PET-OMat-S (machine-learned potential) gives CaPtCu2 [R3m] (on the lattice of CaNiCu2) a lowest optical phonon at the zone centre (negative if imaginary) of 84.26 cm⁻¹.
vdW-DF-C09 gives BiSc4Sb3Se4 [I4mm] a density of states within about 0.4 eV of the Fermi level of 0.469 states/eV per atom.